Computed values

Formula  Space group  System  Functional  Remark  Result
cleavage of the Si–N bond of the silicon nitride cluster model SiF₃-NHSiH₃ by H₃PO₄ in aqueous solution  -  with 1 more explicit water and 1 M etchant, adduct-forming associative path  DLPNO-CCSD(T)/CBS//B3LYP-D4 plus ωB97M-V/SMD solvation  this method missed its lab check; ωB97M-V's Si-N barriers are far below those from measured etch rates  activation free energy at 25 °C (largest rise from the reactants or any earlier minimum) 49.7 kJ mol⁻¹; log10 of the per-bond transition state theory rate in s⁻¹ at 25 °C in 1 M etchant 4.1
polar orthorhombic hafnium(IV) oxide  #29  complex of hafnium-site silicon and hafnium-site silicon, charge -1, spin 1/2, about C1 symmetry, nucleus: Si with 3 O at 1.65 to 1.69 Å, part of the defect and with the most spin  PBEsol on HSE06 geometries  this charge is never the stable one; the electron may be partly the host's own; the isotropic part lacks core polarization  ²⁹Si a_iso -1415 MHz; anisotropic HF interaction constant b for ²⁹Si (defined by A∥ = a + 2b) -54.2 MHz
clean Ru(0001) surface  -  band of the C-H stretch of CH3 bonded to N (the lower in wavenumber of 2 such; 2 modes per cell) at the reacting site before the step NMe2* → NMe* + CH3* (earlier: NMe2 is adsorbed alone), lateral cell size 1.0 nm²  r2SCAN+rVV10  -  mean bond distance of the stretching bonds 1.111 Å; interatomic force constant along the bond axis, from the Cartesian Hessian 24.4 eV/Å²
α-cristobalite SiO2(101) with 4.9 single silanols per nm²  -  Br atom (in BrHOSb; bonded to Sb) of the adsorbed product of the step O-SbBr2* + H2O → O-SbBr(OH)* + HBr (earlier: SbBr3 binds at O-H and loses Br as HBr), coverage 0.61 per nm²  HSE06 ΔSCF on r2SCAN+rVV10 geometries  its lab check passed, but had no case like this; the product may have lower forms; less sure, as electrons probably drifted into a level that the hole pulls down  binding energy E_b of the bromine 3d5/2 level with respect to the vacuum level of the surface without adsorbates (calibrated to one measured line) 75.72 eV
product complex for the gas-phase ligand-exchange reaction HfHF₃ + SiH₄ → HfH₂F₂ + SiH₃F  -  total electron spin 0  r2SCAN-D4//ωB97X-D3(BJ)  not checked against measurements  relative enthalpy at 298 K (vs. separated reactants) 73.2 kJ mol⁻¹
Cu(100), with half a layer of Cl in fourfold hollows (c(2×2))  -  recoil ejection of CuCl from the surface, outward-normal kick to the whole CuCl group incl. shared ligands, 8 Cu-Cu, 1 Cu-Cl and 3 Cl-Cu bonds to the surface, Cu 1.66 Å below the highest atom, 1.01 nm² cell, 0 K  RPBE on r2SCAN geometries  the same calculation in r2SCAN missed its lab check on differences between elements' cohesive energies  rigid separation energy of neutral CuCl from the surface (no atoms relaxed) 2.75 eV
MgAl2O4 spinel  Fd-3m  interstitial Mn  DD-RSH-CAM  a lower state may be missing; this method missed its lab check on levels  0–0 transition energy for electron capture starting from charge state +3 6.46 eV; Franck–Condon shift for electron capture at charge +3 2.03 eV; average phonon energy ⟨ħω⟩ for electron trapping at a defect of charge +3 78 meV; classical electron capture barrier ΔE_b (initial charge +3) 2.42 eV; luminescence band maximum for radiative capture of an electron by the defect with charge +3 4.43 eV; FWHM at 300 K of the luminescence from electron capture by a centre of charge +3 0.98 eV
third transition state in the aqueous oxidation of the Si-Si bond of SiH2(NH2)-SiH3 (a cluster model of silicon-rich nitride) by H2O2  -  3 further explicit waters, etchant at 1 mol/L, multistep oxidation; at this point: 2 Si-O bonds form, Si-Si breaks and O-O breaks  B3LYP-D4/C-PCM  -  Si(central)–Si(leaving) bond length 2.480 Å; imaginary frequency magnitude 521 1/cm; internuclear distance of the nascent Si–O bond 2.920 Å; ∠(forming bond, bond to LG) 95 deg
GaAs (gallium monoarsenide)  -  complex of gallium-site magnesium and arsenic-site tellurium, charge 0, atom: Mg with 3 As at 2.51 Å and 1 Te at 2.75 Å, part of the defect  r²SCAN  -  net Bader charge on Mg in the ground state 1.53 e
adsorbate-free Si(100) with tilted dimers in a p(2×2) arrangement  -  gain peak (mostly the antisymmetric N-C stretch of CH3 bonded to N; the higher in wavenumber of 2 such) in the infrared difference spectrum (after less before, reacting groups only, field normal to the surface, 20 cm-1 line width) of the step HfCp(NMe2)3 → Hf(C5H5)(NMe2)2* + NMe2*, lateral cell size 1.2 nm²  r2SCAN+rVV10  not checked against measurements; the product may have lower forms  per-cell gain in infrared absorption intensity, given as that of one equally tall line 2.9 km/mol
RhCl(CO)₂_ads + H_ads → Rh(CO)₂_ads + HCl_ads on mixed Al/Rh-terminated RhAl(110) pre-covered with 11.9 H per nm²  -  simulation cell of 1.01 nm² in the surface plane  rev-vdW-DF2  this method missed its lab check on clean surfaces' barriers; the clean surface's value is doubtful  transition-state destabilization relative to the clean surface, both energies referenced to the gas (positive = less stable) 0.28 eV
amorphous In-Ga-Zn oxide (In:Ga:Zn = 3:2:1)  -  O atom (bonded to 2 In and 1 Ga at 1.83 to 2.13 Å) (the lower in coupling of 2 such), defect-free, quenched sample 5  r2SCAN with semicore states  such values missed their lab check; a learned potential made the glass  nuclear quadrupole coupling constant C_Q of ¹⁷O 4.52 MHz
non-crystalline Ga-Zn oxide of metal composition Ga:Zn = 5:1  -  Zn atom (bonded to 5 O; to 4 O without the defect; 3.19 Å from the defect) at interstitial H (charge -1; as a hydroxyl; nearest metals Ga at 2.3 Å, Zn at 2.4 Å, Ga at 2.6 Å, Ga at 3.1 Å and Zn at 3.2 Å)  r²SCAN  such values missed their lab check; a learned potential made the glass; metals trap two of the electrons  ⁶⁷Zn quadrupole coupling constant (C_Q) 13.3 MHz; quadrupolar asymmetry parameter η_Q 0.67
orthorhombic Hf0.5Zr0.5O2 between TiN(111) electrodes with 5.6 more O per nm²  -  Ti atom (bonded to 5 N at 2.04 to 2.15 Å and 1 O at 2.23 Å; bonded to the added O; 2.3 Å into the electrode from the electrode's outer plane that the polarization points towards) at O on N's site (3.5 Å into the electrode from the electrode's outer plane that the polarization points towards) in a stack  LAK ΔSCF on r2SCAN geometries  atoms' shifts narrowly missed their lab check; one small model of the interface; the oxide has a head-to-head domain wall  Ti 2p3/2 core-electron binding energy (CEBE) from the Fermi level, with one-line calibration to experiment 454.93 eV; Ti 2p core-level shift (CLS) referenced to the mean binding energy within the electrode in the absence of the defect -0.09 eV
non-crystalline In-Ga oxide of metal composition In:Ga = 1:1  -  O atom (neighbours Ga at 1.88 Å (which has 4 O), In at 2.08 Å (5 O), In at 2.18 Å (5 O)), pristine, quenched model 6, 1 eV broadening, energies calibrated against the measured ZnO peak  LAK with a full core hole on r2SCAN geometries  such values missed their lab check; a learned potential made the glass  O K-edge absorption threshold (taken at a cross-section of 0.25 Mb) 532.13 eV; O K-edge absorption centroid position in the 528–548 eV window 538.37 eV; 1st peak energy in O K-XANES (of 2 peaks) 533.6 eV; O K-edge absorption peak energy (2nd of 2 peaks) 538.7 eV
ZrAl₃ (zirconium trialuminide)  #139  D0_23, relaxed (001)[110] shear  r²SCAN  -  elastic strain energy per atom at a shear strain of 1.4% 1.0 meV atom⁻¹; elastic strain energy per atom at a shear strain of 3.5% 6.1 meV atom⁻¹; elastic strain energy per atom at a shear strain of 7% 24.0 meV atom⁻¹; elastic strain energy per atom at a shear strain of 10.5% 52.9 meV atom⁻¹; elastic strain energy per atom at a shear strain of 14% 91.3 meV atom⁻¹; elastic strain energy per atom at a shear strain of 17.5% 137.7 meV atom⁻¹
aqueous [Ce(C2H3O2)2(OH)(H2O)3]  -  distorted dodecahedral, doublet, ligand bound by 4 carboxyl O; ligand, in any protonation state: acetate  ωB97M-V/SMD//B3LYP-D4 with no outer waters  -  orbital energy of the HOMO -8.195 eV; orbital energy of the possibly diffuse LUMO 0.396 eV; continuum solvation energy -198.0 kJ mol⁻¹; magnitude of the dipole moment 8.81 D
CdTe (cadmium(II) telluride)  -  tellurium-site arsenic, total spin moment of 1 μB in the 0 charge state and 0 μB in the -1 charge state  HSE  one charge is never the lowest (negative U); such values missed their lab check  effective phonon energy at charge 0, 0/-1 configuration coordinate 6 meV; Franck–Condon relaxation energy in charge state -1 after a vertical transition from charge state 0 0.20 eV; S (q = -1, from the q = 0 geometry) 16; effective phonon energy at charge -1, 0/-1 configuration coordinate 11 meV; FWHM at 0 K of the luminescence from electron capture by a centre of charge 0 0.14 eV
extra H atom at an interstitial site near the amorphous Al₂O₃/amorphous Si₃N₄ interface  -  4.6 Å deep in the amorphous Al₂O₃ measured from interface #1, number of bonds: 1 to O for charge +1 e, 1 to Al for charge -1 e  HSE  one site in one model; shallow levels aren't counted; its depth differs with its charge  preferred charge state for a Fermi level at the valence band top of amorphous Si₃N₄ 1 e; q(E_F = E_CBM), a-Si₃N₄ -1 e
amorphous mixed oxide of indium, gallium and zinc in the atomic proportions 1:3:6  -  Zn atom (bonded to 4 O; 4.00 Å from the defect) at an O vacancy (charge 0; the missing O was bonded to 1 In, 1 Ga and 2 Zn; nearest metals In at 1.6 Å, Ga at 1.9 Å, Zn at 2.1 Å, Zn at 2.1 Å and Zn at 3.5 Å)  HSE06 on r2SCAN geometries  such values missed their lab check; a learned potential made the glass  ⁶⁷Zn quadrupole coupling constant (C_Q) 27.0 MHz
reaction Ru(tmm)(CO)3* → Ru(CH2C(CH)CH2)(CO)3* + H* on Al-terminated RuAl(100) precovered with 5.0 C2H5 per nm²  -  1.61 nm² cell, tmm: trimethylenemethane  rev-vdW-DF2  -  C–H distance in the transition state, breaking bond 1.47 Å; transition-state imaginary-mode wavenumber with immobile slab atoms, sign dropped 1261 1/cm; net charge on the adsorbate at the saddle point (Bader partitioning) -2.10 e; ZPE correction to E_a,fwd -0.23 eV
homogeneous gas reaction in which SiHCl(CH₃)₂ and Al(CH₃)₃ swap ligands to yield SiH(CH₃)₃ and Al(CH₃)₂Cl  -  -  transition-state theory with Eckart tunneling on PBE0-D3(BJ)//ωB97X-D3(BJ)  not checked against measurements  log₁₀ of the rate coefficient in cm³ molecule⁻¹ s⁻¹ at 100 °C in the high-pressure limit -25.7; log₁₀ of the rate coefficient in cm³ molecule⁻¹ s⁻¹ at 200 °C in the high-pressure limit -23.5; log₁₀ of the rate coefficient in cm³ molecule⁻¹ s⁻¹ at 300 °C in the high-pressure limit -22.0; log₁₀ of the rate coefficient in cm³ molecule⁻¹ s⁻¹ at 400 °C in the high-pressure limit -20.9
GaP (gallium monophosphide)  -  complex of phosphorus-site oxygen and gallium-site zinc, charge -1, spin 1/2, about Cs symmetry, nucleus: Ga with 4 P at 2.36 to 2.37 Å, 3.94 Å from the atom with the most spin  DD-PBE0 on HSE06 geometries  this charge is never the stable one; the isotropic part lacks core polarization  ⁶⁹Ga isotropic hyperfine coupling 111 MHz; ⁶⁹Ga anisotropic hyperfine parameter b (A∥ = a + 2b) 4.79 MHz
3C-carborundum  -  silicon-site zinc, 3C polytype, charge +1, spin 3/2, about Td symmetry, nucleus: Zn with 4 C at 2.07 Å, part of the defect, 2.07 Å from the atom with the most spin  PBEsol on HSE06 geometries  -  ⁶⁷Zn electric quadrupole coupling e²qQ/h 0.00 MHz; Voronoi atomic spin population ρ 0.207 electrons